formula & symmetry & theory & result \\
\hline
copper gold fluoride CuAu3F9 & C2221, No. 20 & r²SCAN & mean Cu Bader volume 9.2 Å^3; mean Au Bader volume 19.2 Å^3; mean F Bader volume 13.6 Å^3 \\
Mg2Rh5SiB2 & P4/mbm, No. 127 & r²SCAN & mean Mg Bader volume 5.2 Å^3; mean Rh Bader volume 17.5 Å^3; mean Si Bader volume 10.9 Å^3; mean B Bader volume 7.4 Å^3 \\
C7H4AgNO2S2 & P21/c, No. 14 & r²SCAN+rVV10 & mean Ag Bader volume 22.3 Å^3; mean C Bader volume 10.2 Å^3; mean O Bader volume 18.0 Å^3; mean N Bader volume 13.1 Å^3; mean H Bader volume 6.3 Å^3; mean S Bader volume 15.7 Å^3 \\
La8P3OSe4 & R-3m, No. 166 & r²SCAN+rVV10 & mean La Bader volume 22.9 Å^3; mean P Bader volume 30.7 Å^3; mean O Bader volume 17.8 Å^3; mean Se Bader volume 32.8 Å^3 \\
MnNi12Sn3 intermetallic & P4/mmm, No. 123 & r²SCAN & mean Mn Bader volume 10.2 Å^3; mean Ni Bader volume 11.8 Å^3; mean Sn Bader volume 14.7 Å^3 \\
Ti3W intermetallic & Fm-3m, No. 225 & r²SCAN & mean Ti Bader volume 12.1 Å^3; mean W Bader volume 29.7 Å^3 \\
Ti2PdAu intermetallic & P4/mmm, No. 123 & r²SCAN & mean Ti Bader volume 11.0 Å^3; mean Pd Bader volume 19.7 Å^3; mean Au Bader volume 22.6 Å^3 \\
potassium chromium tin bromide KCrSn2Br8 & P-1, No. 2 & r²SCAN+U+rVV10 & mean K Bader volume 23.2 Å^3; mean Cr Bader volume 10.2 Å^3; mean Sn Bader volume 25.6 Å^3; mean Br Bader volume 36.2 Å^3 \\
TiZn13 intermetallic & C2/m, No. 12 & r²SCAN & mean Ti Bader volume 10.4 Å^3; mean Zn Bader volume 15.4 Å^3 \\
V2RuRh intermetallic & C2/m, No. 12 & r²SCAN & mean V Bader volume 9.5 Å^3; mean Ru Bader volume 17.4 Å^3; mean Rh Bader volume 17.5 Å^3 \\
TaNb12Pd3 intermetallic & Pmmm, No. 47 & r²SCAN & mean Ta Bader volume 20.0 Å^3; mean Nb Bader volume 16.6 Å^3; mean Pd Bader volume 21.0 Å^3 \\
C19H17ClO2 & P-1, No. 2 & r²SCAN+rVV10 & mean C Bader volume 9.5 Å^3; mean H Bader volume 6.5 Å^3; mean O Bader volume 16.1 Å^3; mean Cl Bader volume 30.4 Å^3 \\
SrPd2Al10 & Cmcm & r²SCAN & mean Sr Bader volume 17.6 Å^3; mean Pd Bader volume 28.1 Å^3; mean Al Bader volume 14.8 Å^3 \\
AuZnSn2 intermetallic & R3m, No. 160 & r²SCAN & mean Au Bader volume 24.5 Å^3; mean Zn Bader volume 15.0 Å^3; mean Sn Bader volume 26.1 Å^3 \\
Y2Rh5Zn2Ga intermetallic & P4/mbm, No. 127 & r²SCAN & mean Y Bader volume 14.1 Å^3; mean Rh Bader volume 19.4 Å^3; mean Zn Bader volume 11.7 Å^3; mean Ga Bader volume 13.6 Å^3 \\
UCu4Au intermetallic & F-43m, No. 216 & r²SCAN & mean U Bader volume 19.0 Å^3; mean Cu Bader volume 12.6 Å^3; mean Au Bader volume 21.0 Å^3 \\
zinc molybdenum nitride Zn3MoN4 & Pmn21, No. 31 & r²SCAN & mean Zn Bader volume 10.6 Å^3; mean Mo Bader volume 11.2 Å^3; mean N Bader volume 13.4 Å^3 \\
rubidium sodium thallium bromide Rb2NaTlBr4 & P2/m, No. 10 & r²SCAN+rVV10 & mean Rb Bader volume 29.0 Å^3; mean Na Bader volume 10.8 Å^3; mean Tl Bader volume 32.5 Å^3; mean Br Bader volume 45.3 Å^3 \\
Ba3SnAs4 & Pnma & r²SCAN+rVV10 & mean Ba Bader volume 29.2 Å^3; mean Sn Bader volume 23.8 Å^3; mean As Bader volume 35.6 Å^3 \\
Ba8Bi3PBr4 & R-3m & r²SCAN+rVV10 & mean Ba Bader volume 31.3 Å^3; mean Bi Bader volume 59.7 Å^3; mean P Bader volume 47.5 Å^3; mean Br Bader volume 45.1 Å^3 \\
rubidium sodium uranium fluoride Rb3Na2UF9 & P-3m1, No. 164 & r²SCAN+U & mean Rb Bader volume 26.5 Å^3; mean Na Bader volume 7.8 Å^3; mean U Bader volume 17.4 Å^3; mean F Bader volume 17.4 Å^3 \\
lanthanum gadolinium sulfide LaGd3S6 & P21/m, No. 11 & r²SCAN & mean La Bader volume 20.9 Å^3; mean Gd Bader volume 16.8 Å^3; mean S Bader volume 29.3 Å^3 \\
C4H12Cl4FeP & P63mc, No. 186 & r²SCAN+rVV10 & mean Fe Bader volume 11.1 Å^3; mean C Bader volume 13.2 Å^3; mean P Bader volume 6.2 Å^3; mean H Bader volume 6.3 Å^3; mean Cl Bader volume 33.1 Å^3 \\
rubidium uranium plutonium telluride Rb3UPu2Te6 & C2/m, No. 12 & r²SCAN+rVV10 & mean Rb Bader volume 30.0 Å^3; mean U Bader volume 24.6 Å^3; mean Pu Bader volume 23.9 Å^3; mean Te Bader volume 50.4 Å^3 \\
cadmium indium sulfide Cd3In2S6 & R3, No. 146 & r²SCAN+rVV10 & mean Cd Bader volume 20.2 Å^3; mean In Bader volume 19.1 Å^3; mean S Bader volume 30.6 Å^3 \\
sodium tungsten oxide Na2W4O13 & P-1, No. 2 & r²SCAN & mean Na Bader volume 9.2 Å^3; mean W Bader volume 9.2 Å^3; mean O Bader volume 15.7 Å^3 \\
Mg8Pd2Cu intermetallic & C2/m, No. 12 & r²SCAN & mean Mg Bader volume 7.8 Å^3; mean Pd Bader volume 48.7 Å^3; mean Cu Bader volume 45.2 Å^3 \\
NbCoRu intermetallic & P63/mmc, No. 194 & r²SCAN & mean Nb Bader volume 12.3 Å^3; mean Co Bader volume 12.3 Å^3; mean Ru Bader volume 16.4 Å^3 \\
La2Ir3PtGe4 & P-4m2 & r²SCAN & mean La Bader volume 20.3 Å^3; mean Ir Bader volume 22.4 Å^3; mean Pt Bader volume 21.6 Å^3; mean Ge Bader volume 14.9 Å^3 \\
Y4Pd3Al16 intermetallic & P4/mmm, No. 123 & r²SCAN & mean Y Bader volume 15.8 Å^3; mean Pd Bader volume 33.1 Å^3; mean Al Bader volume 16.2 Å^3 \\
Ba3Pt intermetallic & Cmcm, No. 63 & r²SCAN+rVV10 & mean Ba Bader volume 43.3 Å^3; mean Pt Bader volume 44.0 Å^3 \\
La2Ni2Ga intermetallic & C2/c, No. 15 & r²SCAN & mean La Bader volume 22.6 Å^3; mean Ni Bader volume 17.9 Å^3; mean Ga Bader volume 21.3 Å^3 \\